First-principles data

Task: estimate the DD-RSH-CAM result for a Sn-on-S antisite defect in BaSnS3 [Pnma, #62] (site 4c at 0.47 0.25 0.1) (remark: further charges may be stable).
Answer: (2+/4+) transition level above the valence band 0.85 eV, (2+/4+) transition level below the conduction band 1.18 eV, (0/2+) transition level above the valence band 1.33 eV, (0/2+) transition level below the conduction band 0.70 eV, (-/0) acceptor level above the valence band 1.83 eV and (-/0) acceptor level below the conduction band 0.20 eV

Q: What does r²SCAN give for the (100) facet of YNiGa4 [Cmcm, #63] (terminated by YNiGa4 over YNiGa4)?
A: The tensile surface stress τ averaged over in-plane directions is 2.5 N/m.

Task: estimate the r2SCAN+U result for a neutral V vacancy in MgVO3 [Cmcm] (V-rich).
Answer: formation energy E_f 6.77 eV

Q: What does r2SCAN+U give for the (20-1) facet of AlWO4 [C2/m, #12] (terminated by O over O and Al, from the bulk band edges)?
A: The EA is 5.35 eV.

Task: estimate the r²SCAN result for the (101) facet of C16 Zr2Rh (terminated by Zr over Rh).
Answer: vacuum work function 3.71 eV

Task: estimate the HSE06 result for a N dopant on an O site in C16H6O8Pb2 [C2/m, #12] (site 8j at 0.2 0.19 0.79).
Answer: (-/0) acceptor level above the valence band 1.46 eV and (-/0) acceptor level below the conduction band 1.79 eV

Q: What does r2SCAN with HSE06 band edges give for S vacancy in Cu2MgTiS4 [I-42m]?
A: The no. of unpaired electrons for defect charge +2 is 0.00, the no. of unpaired electrons for defect charge +1 is 1, the no. of unpaired electrons for defect charge 0 is 0.00 and the no. of unpaired electrons for defect charge -1 is 1.

Q: What does r2SCAN+rVV10 give for the (110) facet of Al(OH)2I·2H2O [C2/c, #15] (terminated by H over I, from the bulk band edges)?
A: The ionisation energy is 7.27 eV.